Simulation summary

| Compound | System | Functional | Remark | Quadrupole coupling C_Q of ⁶⁷Zn [MHz] |
|---|---|---|---|---|
| amorphous InGaZnO4 of low density (5.24 g/cm³) | Zn atom (bonded to 4 O; 3.94 Å from the defect) at interstitial H (charge -1; as a hydroxyl; nearest metals Zn at 2.5 Å, Ga at 2.7 Å, In at 2.9 Å, Ga at 3.3 Å and Ga at 3.6 Å) | HSE06 on r²SCAN geometries | such values missed their lab check; a learned potential made the glass; metals trap two of the electrons, and in HSE06 such forms are almost never as stable as charge +1; includes a lasting rearrangement of the glass | 45.5 |